Compound  Symmetry  System  Theory  Remark  ΔHf [eV per atom]
trigonal Ti2SSeTe2  No. 156  -  HSE06 hybrid DFT  doubtful: it includes the strain energy of another functional's geometry  -1.1
trigonal Mg4SSeTe2  No. 156  -  r2SCAN meta-GGA  -  -1.3
TiWN2  I41/amd  -  SevenNet-l3i5 (machine-learned potential)  -  -0.8
tetragonal ScZrRu2  No. 123  -  OFR2  -  -0.6
W2IrPt  I4/mmm  -  PET-OMat-S (machine-learned potential)  -  -0.2
tetragonal Al2SSe2  No. 109  -  PET-OMat-S (machine-learned potential)  -  -0.9
matlockite-type BiOI  -  -  BEEF-vdW  -  -1.1
monoclinic Ba2SrNiO4  No. 15  -  HSE06 hybrid DFT  -  -2.3
kesterite Cu2CdGeS4  -  -  MS0  -  -0.4
AcInTe2  P21/m  -  r2SCAN meta-GGA  -  -1.3
orthorhombic ZrTi3N2  No. 38  -  RPA@r2SCAN  -  -1.3
trigonal W3SnS7Se  No. 156  -  HSE06+D3(BJ)  doubtful: it includes the strain energy of another functional's geometry  -0.7
trigonal Au2AgSn2  No. 164  -  PET-OMAD-S (machine-learned potential)  -  -0.1
Pt2Mo-type MoNi2  No. 71  -  r2SCAN+rVV10  -  0.0
Mg2HfZrAu4  P4/mmm  -  HSE06 hybrid DFT  doubtful: it includes the strain energy of another functional's geometry  -0.6
HfSn4Se9Te  P3m1  -  BEEF-vdW  -  -0.5
trigonal Ti3S5Se  No. 156  -  DFT (PBEsol)  doubtful: it includes the strain energy of another functional's geometry  -1.2
tetragonal ZrNbGe2Sb2  No. 99  -  r2SCAN meta-GGA  -  -0.5
triclinic Ag2ZnSnS3Se  No. 1  -  r2SCAN+SOC  doubtful: it includes the strain energy of another functional's geometry  -0.5
MgBe3P2N6  P1  -  DFT-LDA  -  -1.3
tetragonal Ba2TaSnO6  No. 123  -  DFT-LDA  doubtful: it includes the strain energy of another functional's geometry  -2.9
rhombohedral Hg5S3Te2  No. 160  -  r2SCAN+D3(BJ)-ATM  doubtful: it includes the strain energy of another functional's geometry  -0.2
orthorhombic PbMg3Se2Te2  No. 38  -  PET-MAD-S 1.6 (machine-learned potential)  -  -1.0
TaZrCrRu  P4mm  -  DFT (PBEsol)  -  -0.2
Ga2Al3P3As2  Imm2  -  DFT (PBEsol)  -  -0.5
monoclinic Mg3CdS3Se  No. 8  -  PET-MAD-S 1.6 (machine-learned potential)  -  -1.4
hexagonal Ga5Si  No. 189  -  HSE06 hybrid DFT  -  0.2
Li6SbAs  P-3m1  2 + 2 superlattice  DFT (PBEsol)  -  -0.7
orthorhombic Y2PtSi  No. 38  -  r2SCAN+rVV10  -  -1.1
cubic BaCd2  No. 227  -  SevenNet-0 (machine-learned potential)  -  -0.3
tetragonal Rh5InAl4  No. 123  -  DFT-LDA  doubtful: it includes the strain energy of another functional's geometry  -1.0
hexagonal RbAgS  No. 194  -  r2SCAN+D3(BJ)  doubtful: it includes the strain energy of another functional's geometry  -0.8